Relaxed structures from a DFT study of the reaction Si-H* + AlH3(NMe3) → Si-AlH2(NMe3)* + H2 (ligand exchange on a hydrogen-ended surface) on Si(100)-(2×1), with one H on each dimer atom

They can include metastable forms, forms that only their symmetry keeps from distorting, and reference structures, such as a clean host or a free molecule. Many lattices were held, and may come from another functional. Learned potentials proposed many of the starting structures, and made any amorphous part.

A slab (1 Al, 3 C, 34 H, 1 N and 56 Si atoms), relaxed in r2SCAN+rVV10 with the first 32 atoms held:
95
Lattice="10.8715 0 0 0 10.8715 0 0 0 27.5" pbc="T T F"
H 0.806 0.806 6.005
H 6.239 0.804 6
H 1.912 1.912 6.005
H 7.35 1.914 6
H 3.524 3.524 6.005
H 8.957 3.522 6
H 4.63 4.63 6.005
H 10.068 4.632 6
H 0.804 6.239 6
H 6.242 6.242 6.005
H 7.348 7.348 6.005
H 1.914 7.35 6
H 3.522 8.957 6
H 8.959 8.959 6.005
H 4.632 10.068 6
H 10.066 10.066 6.005
Si 0 0 6.928
Si 5.436 0 6.928
Si 2.718 2.718 6.928
Si 8.154 2.718 6.928
Si 0 5.436 6.928
Si 5.436 5.436 6.928
Si 2.718 8.154 6.928
Si 8.154 8.154 6.928
Si 4.077 1.359 8.287
Si 9.513 1.359 8.287
Si 1.359 4.077 8.287
Si 6.795 4.077 8.287
Si 4.077 6.795 8.287
Si 9.513 6.795 8.287
Si 1.359 9.513 8.287
Si 6.795 9.513 8.287
Si 8.13 0.023 9.643
Si 5.46 2.69 9.639
Si 10.849 2.742 9.642
Si 8.177 5.414 9.643
Si 2.694 5.459 9.642
Si 0.019 8.131 9.64
Si 5.413 8.177 9.643
Si 2.747 10.847 9.639
Si 1.365 1.358 10.906
Si 4.077 4.072 10.907
Si 6.798 6.799 10.918
Si 9.51 9.511 10.917
Si 6.794 1.358 11.083
Si 9.51 4.076 11.083
Si 1.353 6.795 11.078
Si 4.08 9.514 11.084
Si 2.716 2.719 12.225
Si 5.441 5.424 12.217
Si 8.146 8.165 12.243
Si 0.009 10.87 12.215
Si 5.439 0 12.491
Si 8.158 2.71 12.484
Si 10.864 5.441 12.482
Si 2.709 8.158 12.474
Si 9.586 1.252 13.7
Si 3.995 1.437 13.722
Si 1.426 3.999 13.714
Si 6.718 4.145 13.721
Si 4.142 6.706 13.687
Si 9.434 6.883 13.727
Si 1.274 9.589 13.721
Si 6.888 9.46 13.751
Si 2.201 0.511 14.934
Si 0.491 2.207 14.923
Si 4.92 3.231 14.936
Si 3.218 4.931 14.923
Si 7.64 5.942 14.93
Si 5.925 7.632 14.899
Si 10.339 8.69 14.94
Si 8.647 10.409 15.027
H 2.582 0.136 16.332
H 0.114 2.586 16.318
H 5.283 2.869 16.339
H 2.85 5.323 16.317
H 7.996 5.583 16.337
H 5.497 7.943 16.298
H 10.748 8.282 16.321
H 5.807 10.252 16.747
Al 8.511 0.602 17.254
H 7.857 2.064 17.266
H 7.519 8.612 17.355
H 5.543 0.789 17.798
C 5.81 10.603 17.78
H 9.844 0.352 18.107
C 7.54 9.005 18.372
H 5.079 10.025 18.357
N 7.164 10.436 18.353
H 8.551 8.909 18.771
H 6.838 8.435 18.991
C 7.184 0.096 19.732
H 6.941 1.159 19.708
H 8.183 10.839 20.15
H 6.452 10.437 20.352
